First-principles data

| Formula | Symmetry | Functional | Result |
|---|---|---|---|
| K2Cs2SSe | P4mm | GGA-PBEsol | real part of the complex refractive index at 193 nm 1.169; extinction coefficient at 193 nm 0.955; polarization-averaged long-wavelength refractive index 1.997 |
| KInF2Cl2 | P4/mmm | GGA-PBEsol | real part of the complex refractive index at 193 nm 1.701; extinction coefficient at 193 nm 0.297; polarization-averaged long-wavelength refractive index 1.613; signed birefringence (nε − nω) 0.167 |
| LuSeCl | F-43m | GGA-PBEsol | real part of the complex refractive index at 193 nm 2.010; extinction coefficient at 193 nm 1.911; polarization-averaged long-wavelength refractive index 2.486; signed birefringence (nε − nω) 0.000 |